Calculated properties

Crystal; Symmetry; System; Method; Longitudinal modulus along the plane normal [GPa]
molybdenum diselenide (MoSe2); P6_3/mmc, no. 194; cleavage along the (0001) plane, 2H structure, cleaved at a 3.24 Å interplanar gap, exposing selenium on both faces; r²SCAN+rVV10; 47
hafnium disulphide (HfS2); P-3m1, no. 164; cleavage along the (0001) plane, 1T, fracture plane between atomic planes 3.00 Å apart, S termination on both cleaved faces; r²SCAN+rVV10; 38
TiC; Fm-3m; cleavage on the (211) plane, a cut that shares one atomic plane's atoms between the two sides, with C outermost on one side and Ti on the other; DFT (r2SCAN); 519